Computed values

We ran r2SCAN meta-GGA on CuMg2V2O8 in #14 and found that its VBM offset between the two spin channels is 0.09 eV and its energy separation between the spin-up and spin-down conduction band minima is 1.53 eV. We ran r2SCAN+U on Cu2Mn3Sn(PO4)6 in P1 and found that its VBM offset between the two spin channels is 0.96 eV and its energy separation between the spin-up and spin-down conduction band minima is 0.01 eV. When SrPtNpO6 in #163 is calculated with r2SCAN meta-GGA, the VBM offset between the two spin channels is 0.03 eV and the energy separation between the spin-up and spin-down conduction band minima is 0.09 eV. We ran r2SCAN+rVV10 on EuAl2Te4 in #125 and found that its VBM offset between the two spin channels is 1.39 eV and its energy separation between the spin-up and spin-down conduction band minima is 0.13 eV.